Calculated properties

scrutinyite (lead dioxide), Ge on the Pb site, 1 in 8 by M05-2X => calculated largest energy gap near the Fermi level 3.539 eV, calculated electronic gap between occupied and empty levels 3.539 eV; vs expt.: undoped PbO2 (β, P42/mnm): optical gap = 1.7 eV
tetragonal strontium molybdate, H on the O site, 2.5% H by HISS (remark: doubtful) => calculated largest energy gap near the Fermi level 3.145 eV
pyrite-type SiN$_2$, Rh on the Si site, 1 in 16 by PBEsol => calculated largest energy gap near the Fermi level 3.468 eV, calculated electronic gap between occupied and empty levels 0.089 eV
Se$_2$S (space group P2$_1$, #4), neutral Se monovacancy (site 2 of 2), 48-atom cell by B3PW91 => calculated largest energy gap near the Fermi level 1.754 eV, calculated electronic gap between occupied and empty levels 1.754 eV
alpha-vanadium pentoxide (space group Pmmn, #59), Cu on the vanadium site, 1 in 8 by PBE0 (remark: doubtful) => calculated largest energy gap near the Fermi level 2.546 eV; vs expt.: undoped V2O5 (Pmmn): band gap = 2.23 eV
SnGeO$_4$ (space group I4$_1$md, #109) by optPBE-vdW => calculated largest energy gap near the Fermi level 1.301 eV, calculated electronic gap between occupied and empty levels 1.301 eV
LiSrBO3 (space group P21/c), Ge substituting for B, 1 in 4 by DD-PBE0 (remark: doubtful) => calculated largest energy gap near the Fermi level 3.775 eV; vs expt.: LiSrBO3 (P21/c): optical gap = 5.81 eV (powder, sol-gel phosphor host, Gd-doped samples studied, diffuse reflectance)
MgMnSe$_2$O$_8$ (space group I-4m2, #119), neutral antisite Mg on the Se sublattice (site 2 of 2), 36-atom cell by PBEsol => calculated largest energy gap near the Fermi level 0.232 eV, calculated electronic gap between occupied and empty levels 0.161 eV
Zr2TiS6 (space group P-3m1), P substituting for S (site 2 of 3), 1 in 24 by HSE06+D3(BJ) => calculated largest energy gap near the Fermi level 0.872 eV, calculated electronic gap between occupied and empty levels 0.000 eV
K$_2$TiO$_3$ (potassium metatitanate) (space group Cmcm, #63), vanadium on the Ti site, 1 in 6 by HSE06 => calculated largest energy gap near the Fermi level 3.630 eV, calculated electronic gap between occupied and empty levels 3.630 eV, net spin magnetisation per cell 1 μB, largest local magnetic moment (spin contribution) 0.777 μB
GaAsS3Se (space group #1) by WC => calculated largest energy gap near the Fermi level 1.384 eV, calculated electronic gap between occupied and empty levels 1.384 eV
Sn$_5$Ge$_6$Si$_5$ (space group P1, #1), Al on the Ge site (site 5 of 6), 1 in 12 by HSE06 => calculated largest energy gap near the Fermi level 0.222 eV, calculated electronic gap between occupied and empty levels 0.000 eV
AlBNP (space group R3m), Cd substituting for Al, 1 in 13 by r2SCAN+rVV10 => calculated largest energy gap near the Fermi level 1.078 eV, calculated electronic gap between occupied and empty levels 0.000 eV
RbAuS2O8 (space group P-1), neutral Au interstitial, 36-atom cell by DD-RSH-CAM (remark: doubtful) => calculated largest energy gap near the Fermi level 4.722 eV
Ti$_4$Pt$_3$NiGe$_4$ (space group Amm2, #38), neutral Ge monovacancy (next to 1 Ni, 3 Pt and 6 Ti), 24-atom cell by HSE06 => calculated largest energy gap near the Fermi level 0.295 eV, calculated electronic gap between occupied and empty levels 0.000 eV
InGaO$_3$ II, Mo on the In site, 1 in 6 by HSE06 => calculated largest energy gap near the Fermi level 1.871 eV, calculated electronic gap between occupied and empty levels 1.012 eV, net spin magnetisation per cell 3 μB, largest local magnetic moment (spin contribution) 2.580 μB; vs expt.: undoped InGaO3 (β-Ga2O3 type, C2/m): band gap = 3.3 eV (approximate)